| Crystal | Space group | System | Theory | Remark | Result |
|---|---|---|---|---|---|
| trigonal Mo2SeS3 | P3m1, no. 156 | Mo vacancy, Wyckoff position 1b at (1/3, 2/3, 0.49) | HSE | - | transition level above valence band (0/-1) 0.56 eV; transition level below conduction band (0/-1) 0.61 eV |
| orthorhombic Ba2BiInSe5 | Cmc2_1, no. 36 | Sn incorporated on the Bi sublattice | HSE | further charges may be stable | transition level above valence band (+1/-1) 1.01 eV; transition level below conduction band (+1/-1) 0.77 eV |
| monoclinic ScAl7N8 | Cm, no. 8 | Tm incorporated on the Sc sublattice | HSE | 4f levels left out | transition level above valence band (+1/0) 0.45 eV; transition level below conduction band (+1/0) 4.93 eV |
| Ag2Cd3P10 | R3m | O on P's site, site 9b at 0.18 0.82 0.24 | r2SCAN with HSE06 band edges | further charges may be stable | transition level above valence band (+1/-1) 0.81 eV; transition level below conduction band (+1/-1) 0.71 eV |